Compound; Symmetry; Case; Functional; Result; measured
In2GaPS2; P3m1; -; r2SCAN+rVV10, averaged at 300 K; direction-averaged hole mass 0.36 m_0; -
NaCuTe; P4/nmm; -; r2SCAN meta-GGA; "electronic part of the relative permittivity (εel) 7.49; lowest zone-center optical phonon frequency -27 1/cm; max. Gamma-point phonon frequency (incl. LO/TO splitting) 182 1/cm"; -
SrAlGe; P63/mmc; -; DFT (PBEsol); volume 24.6 Å^3/atom; -
ThZnGa; P-6m2; -; anisotropic Eliashberg theory in PBEsol; anisotropic Eliashberg Tc 3.2 K; -
BaCdInH; P4/nmm; -; rev-vdW-DF2; "energy above the convex hull of competing phases 59 meV atom⁻¹; total DOS at the Fermi energy 0.44 per eV per atom"; -
BePdF4; I-4; temperature: 300; DFT (PBEsol); "phonon thermal conductivity κph in the best heat-conducting direction at 300 K (Boltzmann transport, PBEsol functional) 9.49 W/m-K; phonon thermal conductivity κph in the direction where it is lowest, from the Boltzmann equation with the PBEsol functional at 300 K 2.33 W/m-K; max/min anisotropy ratio of κ_lat at 300 K from Boltzmann transport calculations using the PBEsol functional 4.07; average lattice thermal conductivity of the isotopically pure crystal at 300 K (BTE, PBEsol) 7.15 W/m-K; average phonon linewidth-to-frequency ratio at 300 K from the Boltzmann transport equation with PBEsol 2.0 %; interband tunnelling share of κ_lat at 300 K (Boltzmann equation, PBEsol functional) 2 %"; -
CuRhTe2; P-3m1; -; r2SCAN+rVV10; enthalpy of formation -0.25 eV per atom; -
PbNb2CCl2; P-3m1; -; r2SCAN+rVV10, from the optical spectrum; conduction-electron plasma energy 5.21 eV; -
CaO; P63/mmc; -; r2SCAN+rVV10; enthalpy of formation -3.22 eV per atom; CaO (cubic, Fm-3m): formation enthalpy = -634.9 kJ/mol (298 K)
CsIF; I4/mmm; -; r2SCAN+rVV10; volume 33.1 Å^3/atom; -
Li2AgIn; F-43m; -; r2SCAN meta-GGA; "calculated density 5.62 g/cm^3; energy above the convex hull of competing phases -6 meV atom⁻¹; E_coh per atom 2.42 eV per atom; total DOS at the Fermi energy 0.31 per eV per atom"; -
NbPb4Se2; P3m1; -; r2SCAN+rVV10; magnetic moment 0.00 μB per atom; -